Q: What does DFT (r2SCAN) give for interstitial H in InGaZnO4 (space group P2/m) (Ga and Zn ordered in rows, charge +1, C1 but nearly Cs symmetry, local vibrational mode: the 3rd highest of 3, a bend or wag of H across its bond to O) (remark: may lie within the host's longitudinal optical band)?
A: The ν_harm is 713 1/cm.